We ran r2SCAN meta-GGA on SrRh3Al2 (No. 191) and found that its rhodium 4d occupation number per atom is 8.6, its Rh 4d-band center vs. EF (occupied states) is -2.17 eV, its aluminum 3p occupation number per atom is 2.0 and its Al 3p-band center vs. EF (occupied states) is -3.09 eV. When Ag2PdRuF8 (No. 2) is calculated with r2SCAN meta-GGA, the fluorine 2p occupation number per atom is 5.6 and the barycentre of the filled part of the F 2p band referenced to the valence band edge Ev is -4.87 eV. We ran r2SCAN+rVV10 on CsRb2SbBr6 (No. 14) and found that its antimony 5p occupation number per atom is 2.1, its bromine 4p occupation number per atom is 5.6 and its barycentre of the filled part of the Br 4p band referenced to the valence band edge Ev is -1.64 eV. When Ag4ZnGa3 (Immm) is calculated with r2SCAN meta-GGA, the silver 4d occupation number per atom is 9.8, the Ag 4d-band center vs. EF (occupied states) is -5.36 eV, the zinc 3d occupation number per atom is 10, the Zn 3d-band center vs. EF (occupied states) is -7.78 eV, the gallium 4s occupation number per atom is 1.3 and the Ga 4s-band center vs. EF (occupied states) is -6.15 eV. When Au8GaAl2 (No. 12) is calculated with r2SCAN meta-GGA, the aluminum 3p occupation number per atom is 2.5 and the Al 3p-band center vs. EF (occupied states) is -4.34 eV. When La3ZrPd12 (No. 123) is calculated with r2SCAN meta-GGA, the palladium 4d occupation number per atom is 9.3 and the Pd 4d-band center vs. EF (occupied states) is -2.91 eV. We ran r2SCAN+rVV10 on Tl3PaI2Br6 (No. 12) and found that its iodine 5p occupation number per atom is 5.4, its barycentre of the filled part of the I 5p band referenced to the valence band edge Ev is -0.86 eV, its bromine 4p occupation number per atom is 5.1 and its barycentre of the filled part of the Br 4p band referenced to the valence band edge Ev is -3.00 eV. We ran r2SCAN meta-GGA on Sc2FeCuC (No. 123) and found that its carbon 2p occupation number per atom is 3.6 and its C 2p-band center vs. EF (occupied states) is -3.49 eV. We ran r2SCAN meta-GGA on K3Sn(HF2)F6 (C2/c) and found that its potassium 3p occupation number per atom is 6.0, its barycentre of the filled part of the K 3p band referenced to the valence band edge Ev is -8.96 eV, its tin 5s occupation number per atom is 0.5, its barycentre of the filled part of the Sn 5s band referenced to the valence band edge Ev is -5.07 eV, its tin 5p occupation number per atom is 0.7 and its barycentre of the filled part of the Sn 5p band referenced to the valence band edge Ev is -2.81 eV. We ran r2SCAN meta-GGA on CsK3As2O5 (No. 8) and found that its arsenic 4p occupation number per atom is 1.9, its barycentre of the filled part of the As 4p band referenced to the valence band edge Ev is -3.58 eV, its oxygen 2p occupation number per atom is 5.1 and its barycentre of the filled part of the O 2p band referenced to the valence band edge Ev is -2.42 eV. When InGa2Ge2 (I4/mmm) is calculated with r2SCAN meta-GGA, the gallium 4p occupation number per atom is 1.8, the Ga 4p-band center vs. EF (occupied states) is -4.60 eV, the germanium 4s occupation number per atom is 1.3, the Ge 4s-band center vs. EF (occupied states) is -8.62 eV, the germanium 4p occupation number per atom is 2.7 and the Ge 4p-band center vs. EF (occupied states) is -3.66 eV. When ScZrFeSi2 (No. 12) is calculated with r2SCAN meta-GGA, the silicon 3p occupation number per atom is 3.1 and the Si 3p-band center vs. EF (occupied states) is -3.21 eV. When Mg5CuGa4 (P4/mmm) is calculated with r2SCAN meta-GGA, the copper 3d occupation number per atom is 9.8, the Cu 3d-band center vs. EF (occupied states) is -3.30 eV, the gallium 4s occupation number per atom is 1.5, the Ga 4s-band center vs. EF (occupied states) is -6.01 eV, the gallium 4p occupation number per atom is 2.8 and the Ga 4p-band center vs. EF (occupied states) is -3.06 eV. When C5H7N11O6 (No. 2) is calculated with r2SCAN+rVV10, the nitrogen 2p occupation number per atom is 2.9 and the barycentre of the filled part of the N 2p band referenced to the valence band edge Ev is -5.50 eV. When NbFe4Pt (No. 216) is calculated with r2SCAN meta-GGA, the niobium 4d occupation number per atom is 4.3, the Nb 4d-band center vs. EF (occupied states) is -2.74 eV, the iron 3d occupation number per atom is 6.8, the Fe 3d-band center vs. EF (occupied states) is -2.62 eV, the platinum 5d occupation number per atom is 8.9 and the Pt 5d-band center vs. EF (occupied states) is -3.79 eV. We ran r2SCAN meta-GGA on Y3Pd2Sn3 (No. 189) and found that its yttrium 4d occupation number per atom is 2.1, its Y 4d-band center vs. EF (occupied states) is -2.52 eV, its palladium 4d occupation number per atom is 9.3, its Pd 4d-band center vs. EF (occupied states) is -3.58 eV, its tin 5s occupation number per atom is 1.4 and its Sn 5s-band center vs. EF (occupied states) is -7.53 eV. When WNi5Ir6 (No. 71) is calculated with r2SCAN meta-GGA, the tungsten 5d occupation number per atom is 4.9, the W 5d-band center vs. EF (occupied states) is -4.02 eV, the nickel 3d occupation number per atom is 8.7, the Ni 3d-band center vs. EF (occupied states) is -2.20 eV, the iridium 5d occupation number per atom is 7.9 and the Ir 5d-band center vs. EF (occupied states) is -3.60 eV. We ran r2SCAN+U+rVV10 on RbNiRhCl6 (P312) and found that its chlorine 3p occupation number per atom is 5.5 and its barycentre of the filled part of the Cl 3p band referenced to the valence band edge Ev is -2.63 eV. We ran r2SCAN+rVV10 on ScSe3 (No. 63) and found that its scandium 3d occupation number per atom is 1.7, its Sc 3d-band center vs. EF (occupied states) is -2.69 eV, its selenium 4p occupation number per atom is 4.3 and its Se 4p-band center vs. EF (occupied states) is -3.29 eV. When C15H14N2OS (No. 2) is calculated with r2SCAN+rVV10, the nitrogen 2p occupation number per atom is 3.4, the barycentre of the filled part of the N 2p band referenced to the valence band edge Ev is -5.84 eV, the sulfur 3p occupation number per atom is 4.4 and the barycentre of the filled part of the S 3p band referenced to the valence band edge Ev is -1.25 eV. We ran r2SCAN+rVV10 on Li3Ba6I14 (No. 143) and found that its barium 5p occupation number per atom is 6.0, its Ba 5p-band center vs. EF (occupied states) is -16.24 eV, its iodine 5p occupation number per atom is 5.7 and its I 5p-band center vs. EF (occupied states) is -5.42 eV. When MgIn5Ga2 (No. 139) is calculated with r2SCAN meta-GGA, the gallium 4p occupation number per atom is 1.7 and the Ga 4p-band center vs. EF (occupied states) is -3.53 eV. We ran r2SCAN meta-GGA on FeGa2Se3S (P1) and found that its iron 3d occupation number per atom is 6.4, its barycentre of the filled part of the Fe 3d band referenced to the valence band edge Ev is -3.11 eV, its gallium 4s occupation number per atom is 1.0, its barycentre of the filled part of the Ga 4s band referenced to the valence band edge Ev is -7.97 eV, its gallium 4p occupation number per atom is 1.7 and its selenium 4p occupation number per atom is 4.6. We ran r2SCAN+rVV10 on C7H4BrF2NO (No. 19) and found that its nitrogen 2p occupation number per atom is 3.8, its barycentre of the filled part of the N 2p band referenced to the valence band edge Ev is -5.69 eV, its bromine 4p occupation number per atom is 5.0, its barycentre of the filled part of the Br 4p band referenced to the valence band edge Ev is -2.16 eV, its fluorine 2p occupation number per atom is 5.3 and its barycentre of the filled part of the F 2p band referenced to the valence band edge Ev is -5.85 eV.